Simulation summary

Q: What does rev-vdW-DF2 give for the reaction Rh(acac)(cod)* + O* → Rh(acac)* + cyclo[CH(O)CH2CH2CHCHCH2CH2CH]* on Rh(100) (acac: acetylacetonate, cod: 1,5-cyclooctadiene) (remark: this method puts whole depositions too far uphill)?
A: The reaction energy (each species adsorbed separately) is 0.34 eV.

Q: What does RPBE//rev-vdW-DF2 give for *C2H5 + *O → *CH3CH + *OH on Ir(100) (remark: not checked against measurements)?
A: The reaction energy (each species adsorbed separately) is -0.44 eV.

Task: estimate the RPBE//rev-vdW-DF2 result for the decomposition of adsorbed AlCp(CH3CH(CH2)CH3)2 to adsorbed AlCp(CH3CH(CH2)CH3) and adsorbed CH3CH(CH2)CH3 on the Al/Ru-terminated (110) surface of RuAl (remark: this method puts whole depositions too far uphill; an adsorbate's ring lies on the surface, and has nearly left its metal).
Answer: reaction energy (each species adsorbed separately) -0.41 eV

Task: estimate the optB88-vdW//rev-vdW-DF2 result for the reaction H2O* + O* → 2 OH* on Ru(10-15) precovered with 8.9 O per nm² (1.35 nm² cell) (remark: not checked against measurements; the layer rearranges into a higher form than its reference, and a lower one may exist; the search may have missed a lower arrangement of the layer).
Answer: reaction energy (each species adsorbed separately) -0.10 eV

Q: What does optB88-vdW//rev-vdW-DF2 give for Al(N(CH3)2)2Cl* → Al(N(CH3)2)Cl* + N(CH3)2* on the Al-terminated Ni2Al3(10-11) surface (remark: this method puts whole depositions too far uphill)?
A: The reaction energy (each species adsorbed separately) is 0.29 eV.